{"formula": "gas-phase dissociative ionization e⁻ + TiCpBr2 → TiBr2 + Cp⁺ + 2 e⁻", "xc": "r²SCAN-D4//ωB97X-D3(BJ)", "remark": "not checked against measurements", "thermochemical threshold at 0 K [eV]": 12.22}
{"formula": "formation of the CHI⁺/F⁻ ion pair in electron collisions with free CHFI molecules", "xc": "ωB97M-V//ωB97X-D3(BJ)", "remark": "not checked against measurements", "thermochemical threshold at 0 K [eV]": 10.15}
{"formula": "the gas-phase dissociative electron attachment e⁻ + WF3Cl3 → WF3Cl2⁻ + Cl", "xc": "r²SCAN-D4//ωB97X-D3(BJ)", "remark": "not checked against measurements", "thermochemical threshold at 0 K [eV]": 0.37}
{"formula": "the gas-phase dissociative ionization e⁻ + tBuBr → CH3CBrCH3 + CH3⁺ + 2 e⁻", "case": "parent molecule: tert-butyl bromide", "xc": "CCSD(T)//ωB97X-D3(BJ)", "thermochemical threshold at 0 K [eV]": 13.55}
{"formula": "the gas-phase dissociative ionization e⁻ + MoO2Et → MoO2⁺ + C2H5 + 2 e⁻", "xc": "r²SCAN-D4//ωB97X-D3(BJ)", "remark": "not checked against measurements", "thermochemical threshold at 0 K [eV]": 11.65}
{"formula": "gas-phase ion-pair formation e⁻ + TiCpMe3 → TiCpMe2⁺ + CH3⁻ + e⁻", "xc": "r²SCAN-D4//ωB97X-D3(BJ)", "remark": "not checked against measurements", "thermochemical threshold at 0 K [eV]": 8.96}
{"formula": "gas-phase dissociative electron attachment e⁻ + SnMe3Br → SnMe2Br + CH3⁻", "xc": "B2GP-PLYP-D3(BJ)//ωB97X-D3(BJ)", "remark": "not checked against measurements", "thermochemical threshold at 0 K [eV]": 2.90}
{"formula": "dissociative electron attachment to gas-phase MoS2 yielding MoS⁻ + S", "xc": "ωB97M-V//ωB97X-D3(BJ)", "remark": "not checked against measurements", "thermochemical threshold at 0 K [eV]": 2.93}
{"formula": "the gas-phase ion-pair formation e⁻ + TeH(vinyl) → TeH⁻ + C2H3⁺ + e⁻", "xc": "r²SCAN-D4//ωB97X-D3(BJ)", "remark": "not checked against measurements", "thermochemical threshold at 0 K [eV]": 9.18}
{"formula": "gas-phase dissociative electron attachment e⁻ + SeH(NEtMe) → SeH + NEtMe⁻", "xc": "ωB97M-V//ωB97X-D3(BJ)", "remark": "not checked against measurements", "thermochemical threshold at 0 K [eV]": 1.38}
{"formula": "gas-phase electron-impact dissociative ionization MoF5(NH2) + e⁻ → F⁺ + MoF4(NH2) + 2e⁻", "xc": "CCSD(T)//ωB97X-D3(BJ)", "remark": "not checked against measurements; some of this molecule's thresholds have a large triples correction", "thermochemical threshold at 0 K [eV]": 20.55}
{"formula": "the gas-phase dissociative electron attachment e⁻ + ZnH(SH) → Zn(SH)⁻ + H", "xc": "ωB97M-V//ωB97X-D3(BJ)", "remark": "not checked against measurements", "thermochemical threshold at 0 K [eV]": 1.61}